[optB88-vdW//r²SCAN+rVV10] amorphous HfO2 surface bearing 6.7 OH groups per nm², reaction O-H* + MoCl5 → O-MoCl4* + HCl at a full inhibitor layer of acetic acid (bound by AcOH + OH* → C2H3O2* + H2O; 6.7 per nm²), less one molecule per cell,, 1.19 nm² supercell (remark: not checked against measurements; a surface atom is drawn up, over an unknown barrier; one patch of a glass that a learned potential made; other bonds change too): adsorbed-product state energy with respect to the isolated reactants = -1.57 eV, ΔE, separated reactants → separated products = -1.09 eV
[transition-state theory on r²SCAN+rVV10] bare InP(110), reaction MoO2Cl2 → MoO2Cl* + Cl* (dissociative adsorption), 1.47 nm² cell (remark: this method missed its lab check on barriers): log10(k/s⁻¹) from the adsorbed state at 100 °C = 11.9, log10(k/s⁻¹) from the adsorbed state at 200 °C = 12.0, log10(k/s⁻¹) from the adsorbed state at 300 °C = 12.1, log10(k/s⁻¹) from the adsorbed state at 400 °C = 12.1
[scalar-relativistic LDA] H–Sn pair (neutral atoms, isolated), zero of energy at infinitely separated atoms, lowest electronic state obtained (remark: not checked against measurements): interaction energy at a separation of 0.6 Å = 66.88 eV, interaction energy at a separation of 0.7 Å = 40.60 eV, interaction energy at a separation of 0.8 Å = 24.96 eV, interaction energy at a separation of 0.9 Å = 14.96 eV, interaction energy at a separation of 1 Å = 8.416 eV, interaction energy at a separation of 1.1 Å = 4.097 eV
[transition-state theory on rev-vdW-DF2//r²SCAN+rVV10] amorphous SiO2 surface bearing 4.1 OH groups per nm², reaction W(CO)6 → W(CO)5* + CO, surface cell area 1.45 nm², p = 10 Pa (remark: this method missed its lab check on sticking probabilities; one patch of a glass that a learned potential made; the slab has a lower form): log10 of the site-normalised net rate (s⁻¹) at 150 °C, parallel reactions not considered = -9.9, log10 of the site-normalised net rate (s⁻¹) at 250 °C, parallel reactions not considered = -8.1, log10 of the site-normalised net rate (s⁻¹) at 350 °C, parallel reactions not considered = -6.9, log10 of the site-normalised net rate (s⁻¹) at 450 °C, parallel reactions not considered = -6.0
[r²SCAN+rVV10] GeAsSe (Pnna), interstitial Fe (remark: this charge state isn't settled): closest iron–selenium distance, charge state +2 = 2.48 Å, closest iron–selenium distance, charge state +1 = 2.44 Å, closest iron–germanium distance, charge state 0 = 2.30 Å, closest iron–germanium distance, charge state -1 = 2.26 Å, closest iron–germanium distance, charge state -3 = 2.27 Å
[transition-state theory on RPBE with PBEsol's prefactor] a single Co adatom on Ru(0001) with Sn in a quarter of its top layer (remark: not checked against measurements; the added element's arrangement is assumed): single-path hopping rate in the most favourable direction at 25 °C = 0.91 s⁻¹, single-path hopping rate in the most favourable direction at 100 °C = 300 s⁻¹, single-path hopping rate in the most favourable direction at 250 °C = 220000 s⁻¹, single-path hopping rate in the most favourable direction at 400 °C = 8.4e+06 s⁻¹
[LDA] Ruddlesden-Popper Sr4Ti3O10 with 2 Al for Ti and 1 O vacancy in 2 formula units, lowest arrangement found, stress-free, space group Amm2, the ideal Ruddlesden-Popper cell's axes a ≤ b (remark: not checked against measurements; its symmetry isn't settled): a-axis lattice constant = 3.802 Å, b-axis length = 3.802 Å, c = 27.756 Å, V per formula unit = 200.61 Å^3, average cation–anion–cation bond angle between linked octahedra = 172.3 deg
[r²SCAN+rVV10] P4mm PbZr0.5Ti0.5O3(001) slab between two NiO2-terminated LaNiO3(001) electrodes held at the same potential, 17 cation planes thick, ending in PbO, ordered alloy, cubic perovskite LaNiO3 strained to fit the film, abrupt single-domain model (remark: not checked against measurements; the electrode is strained by up to 5.1%; carriers spilled into the film in r2SCAN+rVV10, so barriers and fields reflect a pinned band edge, not the interface): out-of-plane zero-field polarization of the structure at the film center = 74.1 μC/cm2
[transition-state theory on optB88-vdW//r²SCAN+rVV10] hydroxylated m-ZrO2(-111) with 4.5 bridging OH/nm², reaction [C5H13O2Si]* + HfCl4 → Cl* + [C5H13O2Si]HfCl3* at a full inhibitor layer of trimethoxy(propyl)silane (bound by Si(nPr)(OMe)3 + H* → SiC5H13O2* + CH4O; 2.3 per nm²), surface cell area 1.33 nm², p = 10 Pa (remark: not checked against measurements; from a constrained structure, not a true saddle; in the adsorbed product the ligand only bridges to the surface; other bonds change too; the constraint may raise the top; the product can fall back, so it assumes a further step that takes 1 s; with estimated vibrations): log10 of the site-normalised net rate (s⁻¹) at 150 °C, parallel reactions not considered = -11.1, log10 of the site-normalised net rate (s⁻¹) at 250 °C, parallel reactions not considered = -11.0, log10 of the site-normalised net rate (s⁻¹) at 350 °C, parallel reactions not considered = -11.5
[LAK with a full core hole on r²SCAN geometries] a-InGaZnO (In:Ga:Zn = 10:1:1), O atom (of those within 4 Å) whose 1s level changes most at an O vacancy (charge 0) (remark: such values missed their lab check; a learned potential made the glass; most sites may ionize in a larger cell; some sites include a lasting rearrangement of the glass): O K-edge XAS onset energy averaged over 14 sites (at a cross section of 0.25 Mb, broadened by 1 eV, aligned to the experimental ZnO peak) = 531.21 eV, minimum O K-edge absorption onset over 14 sites (cross-section threshold 0.25 Mb, 1 eV broadening, calibrated to the measured ZnO peak) = 530.84 eV, O K-edge onset (σ = 0.25 Mb, 1 eV broadening, calibrated to expt. ZnO peak, max. of 14 sites) = 531.50 eV, SD (1σ) of the O K-edge XANES onset energy over 14 sites = 0.19 eV, O K-edge absorption onset averaged over the 3 sites bonded to 2 In and 1 Ga (0.25 Mb threshold, 1 eV broadening, calibrated to the measured ZnO peak) = 531.27 eV, ⟨E_onset⟩ of the O K edge (mean of 5 sites coordinated to 4 In, σ_abs = 0.25 Mb, broadening 1 eV, aligned to exp. ZnO peak) = 531.12 eV
[optB88-vdW//rev-vdW-DF2] decomposition of surface-bound SiCH3 to surface-bound CH3 and silicon adatom on Ni(111) (remark: not checked against measurements): ΔrE for separately adsorbed species = 0.67 eV
[LDA] antipolar o-ZrO2 (Pbca) doped with 6.25 cat.% Al and with F on 3.12% of the anion sites, zero pressure, one Zr30Al2O62F2 SQS (remark: not checked against measurements): energy relative to the polar o-phase (Pca2_1) = 1.2 meV per formula unit
[ωB97M-V//ωB97X-D3(BJ)] electron-impact fragmentation of CF3CH2CH3 gas into the anion CF3CH2⁻ and the cation CH3⁺, parent molecule: 1,1,1-trifluoropropane (remark: not checked against measurements): thermochemical threshold Eth(0 K) = 12.25 eV
[LDA] GaN with dual cation substitution by Mg (8.33%) and Si (8.33%) in the layered-hexagonal (h-BN-type) phase, layers held planar, zero pressure, one Ga40Mg4Si4N48 SQS (remark: not checked against measurements): relative energy with respect to the wurtzite phase = 428.1 meV per formula unit
[r2SCAN] a-InGaZnO (In:Ga:Zn = 1:1:4), Zn atom (bonded to 4 O; 3.30 Å from the defect) at interstitial H (charge +1; as a hydroxyl; nearest metals In at 2.5 Å, Zn at 2.5 Å, Zn at 2.5 Å, Zn at 2.7 Å and In at 2.8 Å) (remark: such values missed their lab check; a learned potential made the glass; includes a lasting rearrangement of the glass): ⁶⁷Zn quadrupole coupling C_Q (eQV_zz/h) = 27.0 MHz, EFG tensor asymmetry = 0.34
[transition-state theory on r²SCAN+rVV10] single Mo atom adsorbed on Cu(110) (remark: this method missed its lab check on barriers; the adatom is metastable, as it's lower once it enters or rearranges the surface; functionals disagree on its spin; only a scale, as the barrier is under 3 kT): single-path hopping rate in the most favourable direction at 400 °C = 1.1e+11 s⁻¹
[LAK on r²SCAN geometries] amorphous In-Ga-Zn oxide (In:Ga:Zn = 2:1:1), O atom (bonded to 2 In and 1 Zn; to 3 In and 1 Zn without the defect; 2.78 Å from the defect) at an O vacancy holding one H (charge -1; as H on metal; the missing O was bonded to 3 In and 1 Zn; nearest metals Ga at 1.6 Å, In at 1.7 Å, In at 2.4 Å, Zn at 3.0 Å and In at 3.6 Å) (remark: such values missed their lab check; a learned potential made the glass; metals trap two of the electrons, and in HSE06 such forms are almost never as stable as charge +1): ¹⁷O quadrupole coupling constant (C_Q) = 4.40 MHz
[r2SCAN] Ti at the Σ19 symmetric tilt grain boundary of bcc Mo with boundary plane (116) and tilt axis [1-10], replacing the least crowded molybdenum atom, one solute atom for every 0.61 nm² (remark: this method missed its lab check): dopant or impurity segregation energy, bulk Mo substitutional site as zero (negative if trapped) = -0.10 eV
[transition-state theory with Eckart tunneling on ωB97M-V//ωB97X-D3(BJ)] gas-phase abstraction Ni(tmeda)Cl2 + H → Ni(CH3N(CH3)CH2CHN(CH3)CH3)Cl2 + H2, tmeda: tetramethylethylenediamine (remark: not checked against measurements; spin-contaminated): log₁₀[k∞(100 °C)/(cm³ molec⁻¹ s⁻¹)] = -20.0, log₁₀[k∞(200 °C)/(cm³ molec⁻¹ s⁻¹)] = -17.9, log₁₀[k∞(300 °C)/(cm³ molec⁻¹ s⁻¹)] = -16.5, log₁₀[k∞(400 °C)/(cm³ molec⁻¹ s⁻¹)] = -15.5
[HSE06 on r²SCAN+rVV10 geometries] TiO2:Pb,Ta (α-PbO2 type, 1 Pb_Ti + 2 Ta_Ti per 8 f.u.), most stable arrangement identified, cell fully relaxed at 0 GPa (remark: the same calculation in r2SCAN+rVV10 missed its lab check; the α-PbO2-type cell is partly reconstructed; these methods wrongly put other TiO2 phases below rutile; the α-PbO2-type cell's phonons weren't tested): ΔE_tot w.r.t. the rutile-type phase = -43.2 meV per formula unit
[HSE06 on r²SCAN geometries] amorphous phase of InGaZnO4 (3 K/ps quench), O atom (bonded to 1 In, 1 Ga and 1 Zn; 2.69 Å from the defect) at interstitial H (charge -1; as H on metal; nearest metals Ga at 1.6 Å, Zn at 1.8 Å, Zn at 2.5 Å, Ga at 2.6 Å and Zn at 2.7 Å) (remark: such values missed their lab check; a learned potential made the glass; usually not the lowest form at this charge): ¹⁷O quadrupole coupling constant (C_Q) = 4.61 MHz
[RPBE + transition-state theory with r²SCAN vibrations] Al5Mo (R-3c), Al-Mo divacancy (remark: the same calculation in r2SCAN missed its lab check on diffusion in compounds; a lower path may exist): log10 D_defect (cm²/s) at 300 °C, in-plane (⊥ c) = -30.1
[rev-vdW-DF2] CH2C on the (211) surface of iridium: net QTAIM charge on the adsorbate = -0.35 e, ΔWF on adsorption, 1.09 nm² per adsorbate = -0.30 eV, top harmonic vibrational frequency of the adsorbed species = 3088 1/cm
[DD-RSH-CAM] diamond-cubic Ge (Fd-3m), Cr on Ge's site: closest chromium–germanium distance, charge state 0 = 2.50 Å, off-center displacement of Cr (charge state 0) = 0.18 Å, closest chromium–germanium distance, charge state -1 = 2.45 Å, off-center displacement of Cr (charge state -1) = 0.03 Å, closest chromium–germanium distance, charge state -2 = 2.43 Å, off-center displacement of Cr (charge state -2) = 0.05 Å
[HSE06] ZnO, C hopping between interstitial positions, path: the lowest for long-range travel within one plane, charge +2 (remark: a rival form or path lies close; not checked against measurements): ΔVm (> 0 if the migration barrier rises under compression) = -2.6 Å^3, rate of change of the diffusion barrier with equibiaxial tensile strain in the (001) plane = 69 meV/%, minimum strain derivative of the migration barrier over orientations, uniaxial stress along [100] (tensile strain positive) = -15 meV/%, maximum strain derivative of the migration barrier over orientations, uniaxial stress along [100] (tensile strain positive) = 76 meV/%
[harmonic transition-state theory on RPBE//rev-vdW-DF2] decomposition of chemisorbed or physisorbed ScHBr2 to surface-bound ScBr2 and H on Al/Sc-terminated Al3Sc(111): base-10 logarithm of the forward reaction rate constant in s⁻¹ at 200 °C = 11.8, base-10 logarithm of the forward reaction rate constant in s⁻¹ at 300 °C = 12.0, base-10 logarithm of the forward reaction rate constant in s⁻¹ at 400 °C = 12.2, log10 of the reverse rate constant in s⁻¹ at 300 °C, per site at unit coverages = 10.9
[HSE06-D3(BJ)//r²SCAN+rVV10] uncovered amorphous Al2O3 surface, ligand transfer O* + Hacac → O-H* + acac*, which hands acac to a top Al atom (originally bonded to 3 O), 1.11 nm² surface cell (remark: not checked against measurements; one patch of a glass that a learned potential made): binding energy of the reactant on the surface before reaction (negative if bound) = -1.78 eV, reaction energy with the separated reactants as the zero of energy = -2.76 eV, reaction energy (from the separated reactants to the product, in the surface's lowest form found) = -3.08 eV
[transition-state theory on HSE06-D3(BJ)//r²SCAN+rVV10] Si0.5Ge0.5(100)-(2×1), with one H on each dimer atom, etch step (*Si)SiH3 + *Ge-H → *Si + *Ge + SiH4(g) (SiH4 leaving, with a neighbour's H; once the site has reacted with 2 H2), at the Si that starts bonded to H at 1.48, H at 1.48, H at 1.49 and Si at 2.35 Å, whose 2.35 Å bond breaks, 1.22 nm² cell (remark: r2SCAN+rVV10 missed its lab check on barriers; one random arrangement of the alloy): log (base 10) of the elementary rate constant for barrier crossing, in 1/s, at a temperature of 25 °C = -14.4, log (base 10) of the elementary rate constant for barrier crossing, in 1/s, at a temperature of 250 °C = -2.0, log (base 10) of the elementary rate constant for barrier crossing, in 1/s, at a temperature of 600 °C = 4.7
[HSE06 (partly with r²SCAN force constants) + T-matrix and Boltzmann transport] 3C-SiC (F-43m), Hf on C's site, neutral, Hf relaxed off the site, like an interstitial beside a vacancy, 1e20 defects/cm³, 300 K, relaxation-time approximation (remark: the same calculation in r2SCAN missed its lab check; may not be converged in the phonon mesh; from a small supercell, whose images affect the defect strongly): 50% accumulation frequency of the lattice thermal conductivity = 1.9 THz, mean free path below which phonons carry 50% of the heat = 710 nm
[HSE06 ΔSCF on r²SCAN+rVV10 geometries] silicon (100) surface (2×1) whose dimers each carry one hydrogen atom and one NH2 group, with all the groups on the same side of the row, Si atom (in C3H9Si; bonded to 3 C, and to N of the surface) of the adsorbed product of the step N-H* + SiMe3(NMe2) → N-SiMe3* + HNMe2, θ = 0.85 nm⁻² (remark: not checked against measurements; the product may have lower forms): EB(Si 2p3/2) − EB(Si 2p3/2, Si bonded to N and 3 C in SiMe3(NMe2) gas) = -1.06 eV
[PBEsol ΔSCF on r²SCAN+rVV10 geometries] clean (110) surface of NiAl, surface Ni atom (bonded to 6 Al and 4 Ni, and to 2 C of the adsorbate; 0.1 Å above the adsorbate-free surface's top heavy atom) beside intact adsorbed C2H4, θ = 1.08 nm⁻² (remark: its lab check passed, but had no case like this): EB(Ni 2p3/2) (EF = 0, calibrated to one experimental line) = 853.11 eV, Ni 2p3/2 binding energy shift relative to the substrate peak = 0.24 eV
[RPBE//r²SCAN+rVV10] clean (101) facet of anatase TiO2, reaction HfCl4 → HfCl3* + Cl* (dissociative adsorption), 1.16 nm² surface cell (remark: r2SCAN+rVV10 missed its lab check on barriers; a higher saddle may lie on the way): surface reaction barrier from the adsorbed reactant, E_act = 0.37 eV, energy of the transition state above the separated reactants = 0.18 eV, ΔE‡_rev = 0.21 eV